{"compound": "YLa2O4Cl", "space_group": "P4/mmm", "method": "HSE06", "electron effective mass [m_e]": 0.59}
{"compound": "CaTl2MoWO8", "space_group": "R3m", "method": "GAM", "electron effective mass [m_e]": 1.95}